monoclinic arsenic triselenide (P21/c, #14), selenium-site iodine, 4e position, CN = 2 (As), average neighbour distance 2.43 Å by DD-RSH-CAM => I–As nearest-neighbour bond length for charge +1 2.64 angstrom, distance of the I atom from the lattice site, charge +1 0.19 angstrom, I–As nearest-neighbour bond length for charge 0 2.66 angstrom, distance of the I atom from the lattice site, charge 0 0.39 angstrom, I–As nearest-neighbour bond length for charge -1 2.64 angstrom, distance of the I atom from the lattice site, charge -1 0.46 angstrom